{"compound": "theta-phase CuAl2, (101)[010] symmetric tilt GB, Si on Al site", "system": "solute at the most compressed Al site of the GB, 1 atom per 0.92 nm²", "method": "DFT (r2SCAN)", "remark": "not checked against measurements; a lower structure of the clean boundary exists", "solute segregation energy, referenced to a substitutional site in bulk CuAl2 (negative values favour segregation) [eV]": -0.04}
{"compound": "Al substituting for Cu at the coincidence interface of Al-terminated θ-CuAl2(001) with Ti(0001)", "system": "one antisite defect in every 1.08 nm², 3:15 surface cells coincident, 15° twist, Ti lattice strained by 0.1% and -3.6%", "method": "DFT (PBEsol)", "remark": "not checked against measurements; an idealized interface, with no sites tried inside the Ti; the partner has distorted; the interface was relaxed in a higher electronic state; the antisite atom relaxes over 1 Å off that site", "energy change on moving the solute from a substitutional site in bulk CuAl2 to the most stable segregation site [eV]": -0.62}